Computed values

* GaNiRuLi [F4̄3m]: DFT (PBEsol) volume 12 Å3/atom
* β-HgS [F-43m]: CHGNet 0.3.0 (machine-learned potential) longitudinal sound velocity v_l (polycrystalline) 3.297 km/s, aggregate shear-wave velocity V_S 1.393 km/s, elastic-constant Debye temperature T_D 156.4 K [expt.: HgS (cinnabar, P3121): longitudinal speed of sound 2.4 km/s, transverse speed of sound 1.27 km/s; HgS (phase not stated): Debye temperature 152 K (calorimetric, extrapolated to 0 K)]
* AgCuRu₂Mg₄ [P4/mmm], (2+2) SL: hybrid DFT (HSE06) E_form -0.1 eV/atom
* ordered Ta₁.₅Nb₁.₅Pt [R32], (1+1) SL: DFT (PBEsol) density of states N(E) averaged over approximately E_F ± 0.4 eV 1.014 states/eV per atom
* PtGe2 [Pnnm]: hybrid DFT (HSE06) density of states N(E) averaged over approximately E_F ± 0.4 eV 0.281 states/eV per atom
* PbCsP [R3m]: LAK m_h* (harmonic average over directions) 0.523 m₀
* Ni₂W [Cmcm]: DFT (PBEsol) calculated E_gap 0.0 eV
* ordered Ta₀.₅Nb₀.₅ [R3̄m]: vdW-DF-cx (remark: doubtful: it includes the strain energy of another functional's geometry) E_form 0.1 eV/atom
* Zn₂IrRuMg₂ [Cm], (2+2) SL: PBEsol+DMFT calculated E_gap 0.0 eV
* Cu₄AgCo [Amm2], (1+1) SL: MACE-MPA-0 (machine-learned potential) volume 13 Å3/atom
* Rh₂HfP₂ [P3̄m1]: DFT (r2SCAN) volume 15 Å3/atom
* CaTlSeBr [R3m]: r²SCAN+rVV10 volume 31 Å3/atom
* ordered V₂In₀.₅Ga₀.₅C [P6̄m2], (1+1) SL: RPA@r²SCAN E_form -0.5 eV/atom
* FeMnB [P4/nbm], (2+2) SL: DFT (r2SCAN) density of states N(E) averaged over approximately E_F ± 0.4 eV 0.764 states/eV per atom, spin polarisation in the vicinity of the Fermi level 15.35 %, largest on-site spin moment 2.203 μ_B
* MnMoVGe [F4̄3m]: DFT (PBEsol) (remark: not the ground state) E_form -0.1 eV/atom
* In2SeS [Pmn21], 2 + 2 superlattice: DFT (r2SCAN) E_form -0.7 eV/atom
* NiBaS₃ [P6₃/mmc]: DFT (LDA) (remark: doubtful: it includes the strain energy of another functional's geometry) E_form -1.1 eV/atom
* InSH [Pm]: r²SCAN+D3(BJ) average electron effective mass 0.33 m₀
* NiPt₂Pd₂Fe₃ [I4mm], (1+1) SL: EAM (force field) bulk elastic modulus 184 GPa
* Ir2In3 [P-3m1]: DFT (r2SCAN) E_form -0.2 eV/atom
* SnTi₂ [P6₃/mmc]: TPSS density of states N(E) averaged over approximately E_F ± 0.4 eV 0.914 states/eV per atom
* GaNiAu₂ [I4/mmm]: DFT (PBEsol) density of states N(E) averaged over approximately E_F ± 0.4 eV 0.512 states/eV per atom, modulus of rigidity (Hill average) 24.46 GPa, Hill Young's modulus E_H 70.00 GPa, elastic modulus C11 221.5 GPa, elastic modulus C12 123.9 GPa, elastic modulus C13 165.7 GPa
* Hf2Sc2IrNi2Zn [R3m], 4 + 4 superlattice: DFT (PBEsol) volume 16 Å3/atom
* SrNiPdGaSi [P4/nmm], 1 + 1 superlattice: DFT (PBEsol) density of states N(E) averaged over approximately E_F ± 0.4 eV 0.572 states/eV per atom